- NbMoSe3Te in P3m1, no. 156: rev-vdW-DF2 density of states within about 0.2 eV of the Fermi level 0.506 states/eV per atom
- rock-salt TiN in Fm-3m, +0.75% biaxial strain in the (001) plane: PBEsol density of states within about 0.2 eV of the Fermi level 0.410 states/eV per atom, mean Fermi velocity 7.215 10⁵ m/s, energy relative to the unstrained cell 2.083 meV/atom, mean in-plane stress, positive in tension 5.076 GPa